Calculated properties

Crystal & Space group & Case & Method & Result \\
\hline
CaCo2SiP & I4mm & Fe substituting for Co, 1 in 10 & DFT-LDA & density of states within about 0.4 eV of the Fermi level 0.612 states/eV per atom \\
AgAu2InSb2 & P-4m2 & neutral In vacancy, 24-atom cell & DFT (PBEsol) & density of states within about 0.4 eV of the Fermi level 0.367 states/eV per atom \\
Co4NiSi10 & I4/mmm & Ir dopant on a Co site (site 2 of 2), 12.5% Ir & DFT (PBEsol) & density of states within about 0.4 eV of the Fermi level 0.277 states/eV per atom \\
Hf3Cu2Zn9 & C2/m & neutral O interstitial defect, 28-atom cell & HSE06 hybrid DFT & density of states within about 0.4 eV of the Fermi level 0.281 states/eV per atom \\
Ti8MoSi3C3 & P1 & close pair & DFT (PBEsol) & density of states within about 0.4 eV of the Fermi level 0.545 states/eV per atom \\
Au7Al3 & P63mc & Hg substituting for Al, 1 in 12 & DFT-LDA & density of states within about 0.4 eV of the Fermi level 0.280 states/eV per atom \\
BaCuZnAl & R3m & - & HSE06 hybrid DFT & density of states within about 0.4 eV of the Fermi level 0.436 states/eV per atom \\
YNi3Si3 & I4/mmm & - & r2SCAN meta-GGA & density of states within about 0.4 eV of the Fermi level 0.349 states/eV per atom \\
La2IrAu3Al4 & C222 & Ag dopant on an Au site (4-fold site), 1 in 9 & SOGGA & density of states within about 0.4 eV of the Fermi level 0.582 states/eV per atom \\
AgInSbS4 & Imma & - & DFT (PBEsol) & density of states within about 0.4 eV of the Fermi level 0.314 states/eV per atom \\
Ba3Sr5Ca2Zn2 & Imm2 & - & HISS & density of states within about 0.4 eV of the Fermi level 0.954 states/eV per atom; energy of mixing from Ba4CaZn and Sr4CaZn in the P4/mmm structure -5.664 meV/atom \\
TiRhP & P31m & Se dopant on a P site (next to 6 Rh and 3 Ti), 1 in 9 & r2SCAN+D3(BJ)-ATM & density of states within about 0.4 eV of the Fermi level 0.576 states/eV per atom \\